Simulation summary

HSE06 hybrid DFT predicts that Au on Si's site in 4H-SiC in P63mc (4H polytype, charge -1, spin 1, on the hexagonal site of Si, about Cs symmetry, nucleus: Si with 4 C at 1.81 to 1.90 Å, 3.06 Å from the atom with the most spin, mean of 3 alike) (remark: the ground state is unsure; the isotropic part lacks core polarization) has an isotropic ²⁹Si hyperfine coupling a of -7.22 MHz and an axial ²⁹Si hyperfine coupling b (A∥ = a + 2b) of -0.66 MHz. HSE06 hybrid DFT gives Ga on Si's site next to Pt on Si's site in diamond cubic Si in Fd-3m (charge 0, spin 1/2, about Cs symmetry, nucleus: Si with 3 Si at 2.34 to 2.36 Å and 1 Pt at 2.35 Å, 2.35 Å from the atom with the most spin) (remark: the isotropic part lacks core polarization) an isotropic ²⁹Si hyperfine coupling a of -83.3 MHz and an axial ²⁹Si hyperfine coupling b (A∥ = a + 2b) of -25.7 MHz.